DFT results

TASK run on Pd₃Pt (112̄0) surface in P6̄m2, 4.1 Å thick film finished: E_vac − E_F = 4.23 eV
v2-sregTM run on triiron silicide (0001) surface in P6₃/mmc, 8.1 Å thick film finished: E_vac − E_F = 4.86 eV
DFT (PBEsol) run on As₂PPd₈ (100) surface in C2/m, 20.2 Å thick film finished: E_vac − E_F = 4.83 eV
DFT (PBEsol) run on CHf₅N₄ (100) surface in C2/m, 9.2 Å thick film finished: E_vac − E_F = 3.97 eV
DFT (PBEsol) run on CaPd₂Sn, (100) slab, ~8 Å thick, indexed on the ordered crystal's axes, outermost Sn replaced by Ge finished: E_vac − E_F = 3.13 eV
DFT (PBEsol) run on ClEuO₃Ti, (100) slab, around 9 Å in thickness finished: E_vac − E_F = 5.50 eV
DFT (r2SCAN) run on C₂SeSnTi₄ (112̄0) surface in P6̄m2, 6.4 Å thick film finished: E_vac − E_F = 3.81 eV
DFT (PBEsol) run on InPt₄, (100) slab, ~9 Å thick ({310} of the parent cubic lattice), outermost Pt replaced by Ni finished: E_vac − E_F = 4.79 eV
HSE06+D3(BJ) run on Zr3TiSe2Te6 in P2/m, sheet, 1 layer finished: E_vac − E_F = 4.90 eV
DFT (r2SCAN) run on Co₃Zn (101̄0) surface in R3̄m, 5.8 Å thick film finished: E_vac − E_F = 4.47 eV
DFT (PBEsol) run on BaPRu (101) surface in P4/nmm, 11.2 Å thick film finished: E_vac − E_F = 3.17 eV
DFT (PBEsol) run on dicobalt triselenide, (0001) slab, thickness of about 10 Å, with substitution of the outermost Co by Cr (remark: doubtful: the cells may differ in a second way, such as a distortion that only some of them made, so their differences needn't come from the stated change) finished: E_vac − E_F = 5.17 eV